formula, space group, system, functional, remark, result
KO, Cmce, "(110) surface, 9.6 Å film", PBEsol, -, theoretical smallest direct gap 1.463 eV
In2Al3P2As3, C2, "(100) surface, 4.5 Å film", vdW-DF, -, electron affinity 4.43 eV
Sc2Ni3Si (10-10), #194, t_film = 12.8 Å, r2SCAN, -, mean distance to the nearest neighbour 2.492 Å; distance between the film's outermost nuclei 11.61 Å; shortest distance between two atoms 2.300 Å
CaWO4, #15, "Co_W center, substitution level 1/4", r²SCAN+rVV10, -, substitution energy 8.94 eV
ZnAl2SnO6, R3, "neutral Zn-on-Al antisite (site 2 of 2), 40-atom cell, from the pure elements", HSE06, doubtful: it includes the strain energy of another functional's geometry, formation energy 6.92 eV
PdPt2Ge4, #10, -, MACE-MPA-0 (machine-learned potential), -, highest zone-centre vibration of the computed cell 215.2 cm⁻¹; energy of mixing from Pt3Ge4 and Pd3Ge4 in the R-3m structure 3.282 meV/atom
GdVO3 (001), #62, t_film = 10.5 Å, HSE06, not the ground state, largest spin moment on one atom 6.953 μB
SrCaZnN2, #107, -, HISS, -, volume 17.5 Å³ per atom